Calculated properties

Task: estimate the r2SCAN+rVV10 result for 83TiO2-17ZrO2 glass (mol%) (remark: a learned potential made the glass; this method failed its lab check; its conductivities tend to be low).
Answer: Allen-Feldman thermal conductivity at 300 K 1.22 W/(m K) and thermal diffusivity at 300 K 0.452 mm²/s

Q: What does r2SCAN+rVV10 give for Sb50Se25Te25 glass (remark: a learned potential made the glass; this method failed its lab check; its conductivities tend to be low)?
A: The Allen-Feldman thermal conductivity at 300 K is 0.162 W/(m K) and the thermal diffusivity at 300 K is 0.132 mm²/s.

Q: What does r2SCAN with HSE06's shift give for Al0.77Ba0.15B0.08O0.788N0.424 glass (remark: a learned potential made the glass)?
A: The calculated band gap energy by the Tauc method is 4.416 eV and the real part of the refractive index at 633 nm is 1.834.

Q: What does r2SCAN+rVV10 give for Si0.76Ba0.14Al0.1O1.408N0.268 glass (remark: a learned potential made the glass)?
A: The electronic dielectric constant is 2.60 and the static dielectric constant is 6.84.

Q: What does r2SCAN meta-GGA give for amorphous Fe72Co18P10 (remark: a learned potential made the glass; some cells are partly ordered)?
A: The harmonic specific heat at 100 K is 0.244 J g⁻¹ K⁻¹, the harmonic specific heat at 150 K is 0.333 J g⁻¹ K⁻¹, the harmonic specific heat at 200 K is 0.380 J g⁻¹ K⁻¹, the harmonic specific heat at 250 K is 0.406 J g⁻¹ K⁻¹, the harmonic specific heat at 300 K is 0.422 J g⁻¹ K⁻¹ and the harmonic specific heat at 400 K is 0.439 J g⁻¹ K⁻¹.

Q: What does r2SCAN+rVV10 give for 73.4SiO2–26.6La2O3 glass (mol%) (remark: a learned potential made the glass)?
A: The volumetric mass density is 4.309 g/cm^3, the Young's modulus E is 72.203 GPa, the avg. CN of cations is 5.390, the average bond distance is 2.138 Å and the per-atom formation energy is -3.356 eV/atom.

Q: What does HSE06 hybrid DFT give for a Cl_i center in amorphous InGaZnO4 (avg. over sites) (remark: this method missed its lab check; a learned potential made the glass; only 1 of 6 sites gave a value)?
A: The unrelaxed charge transition level from E_VBM, 0 → +1 in the 0 geometry is -0.26 eV and the Ec − E_vert(0→+1) is 3.03 eV.

Q: What does r2SCAN+rVV10 give for amorphous Ge38Sb22Te40 (remark: a learned potential made the glass)?
A: The volumetric mass density is 5.632 g/cm^3, the Young's modulus E is 31.193 GPa, the average CN is 3.053, the average bond distance is 2.711 Å and the per-atom formation energy is 0.073 eV/atom.